First-principles data

When Al on Si's site next to interstitial Si in diamond cubic Si (Fd-3m) (net spin 1 μB at charge +2 and 0 μB at charge +1) is calculated with HSE (remark: it has rearranged away from the named sites; such values missed their lab check), the full width at half maximum of the emission band at 0 K for electron capture at charge +2 is 0.04 eV and the emission linewidth at 0 K for hole capture by the +1 charge state is 0.05 eV.